Calculated properties

AlZn3 (space group R-3m) (-1.5% biaxial strain in the (0001) plane) was studied in DFT (r2SCAN) (remark: doubtful: the k-mesh, or the interpolation on it, may be too coarse), where its strain energy per atom equals 1.073 meV/atom and its average in-plane normal stress (+ tensile, − compressive) equals -0.261 GPa.
Within DFT (PBEsol), stannite Cu2CdSnSe4 (space group I-42m, no. 121) (-3.6% biaxial (100) strain at constant perpendicular cell length) (remark: without LO-TO splitting) is found to have a top zone-centre optical mode of 250 cm-1.
ScBr3 (space group Pm-3m, no. 221) was studied in DFT (PBEsol), where its lowest ω_opt(Γ) (< 0 if imaginary) equals 44.36 cm-1, its mean clamped-ion dielectric constant equals 4.463, its directionally averaged long-wavelength refractive index equals 2.112 and its n_e − n_o equals 0.000.
Within DFT (r2SCAN), Hf2InN (space group R-3m) is found to have a phonon-limited basal-plane resistivity at 300 K of 22.46 μΩ cm, a c-axis ρ_e-ph at 300 K of 27.13 μΩ cm, an electron-phonon interaction constant lambda of 0.415 and an average distance an electron travels between collisions at 300 K of 7.675 nm.
W2SeSTe2 (space group P1, no. 1) was studied in SOGGA (remark: doubtful: it includes the strain energy of another functional's geometry), where its mixing energy relative to WSeTe and WSTe in the Pm structure equals 1.952 meV/atom.
HfMo2N (space group Cmmm) was studied in DFT (r2SCAN), where its density ρ equals 10.99 g cm⁻³, its mean NN distance equals 2.143 Å, its a equals 4.498 Å, its b lattice parameter equals 8.276 Å, its unit cell dimension c equals 3.121 Å and its Mo-site bond length averaged over the 2 nearest neighbours equals 2.108 Å.
MnGa (space group P2_13, no. 198) was studied in MACE-MPA-0 (machine-learned potential), where its cell volume per atom equals 15 Å^3/atom.
BSCl (space group P2_1/m, no. 11) was studied in rev-vdW-DF2 (remark: without LO-TO splitting), where its top zone-centre optical mode equals 916 cm-1.
Within SevenNet-0 (machine-learned potential), Zr4B2SbS (space group P-6m2, no. 187) is found to have a cell volume per atom of 18 Å^3/atom.
Within DFT (LDA), BaNiCu2 (space group R-3m, no. 166) is found to have an electronic density of states near the Fermi level (within about 0.2 eV) of 0.566 states/eV per atom and a mean Fermi speed of 4.494 10⁵ m/s.
Within WC, Co4Rh (space group I4/m, no. 87) (biaxially strained by -1% in the (001) plane) is found to have an electronic density of states near the Fermi level (within about 0.2 eV) of 1.261 states/eV per atom, a near-E_F spin polarization of -60.31 % and a maximum local spin moment of 1.784 Bohr magnetons.
GaB2P3 (space group P3m1, no. 156) (biaxially strained by -0.8% in the (0001) plane) was studied in WC, where its cell volume per atom equals 14 Å^3/atom.